First-principles data

w-aluminium nitride, defect pair of B incorporated on the Al sublattice and Ge incorporated on the Al sublattice, charge 0, spin 1/2, about C1 symmetry, nucleus: B with 4 N at 1.58 to 1.69 Å, part of the defect, 3.14 Å from the atom with the most spin; DD-PBE0 on HSE06 geometries (remark: this charge is never the stable one); isotropic hyperfine parameter a for ¹¹B 24.1 MHz; axial part b of the boron-11 hyperfine tensor (where A∥ = a + 2b) 2.76 MHz; ¹¹B quadrupolar coupling constant CQ -0.44 MHz; Voronoi spin population of the atom 0.022 electrons
BN in F-43m, C on N's site next to C on N's site, charge -1, spin 1/2, about C2v symmetry, nucleus: B with 1 C at 1.56 Å and 3 N at 1.57 to 1.58 Å, 1.56 Å from the atom with the most spin, mean of 4 alike; HSE06 (remark: in a test radical the isotropic part was over 25% off the all-electron value); isotropic hyperfine parameter a for ¹¹B -9.86 MHz; axial part b of the boron-11 hyperfine tensor (where A∥ = a + 2b) 1.09 MHz